Simulation summary

At the r²SCAN+rVV10 level, melt-quenched amorphous Si–Ge–Al–O (29.3 at.% Si, 2.4 at.% Ge, 2 at.% Al and 66.3 at.% O) (remark: a learned potential made the glass) shows a density of 2.296 g/cm³, a Young's modulus of 67.204 GPa, a mean coordination of the cations of 4.000, a mean bond length of 1.635 Å and a formation energy of -2.887 eV/atom.

At the r²SCAN+rVV10 level, amorphous Ti39Si37Hf24 oxide (remark: a learned potential made the glass) shows a density of 4.585 g/cm³, a Young's modulus of 99.606 GPa, a mean coordination of the cations of 5.010, a mean bond length of 1.883 Å and a formation energy of -3.245 eV/atom.

According to r²SCAN, a-W7Al3 (remark: a learned potential made the glass; some cells are partly ordered) has a density of 14.3 g/cm³.

At the r²SCAN+rVV10 level, melt-quenched amorphous AgAsSeS (atomic ratio Ag:As:Se:S = 21:34:23:22) (remark: a learned potential made the glass) shows a density of 5.16 g/cm³.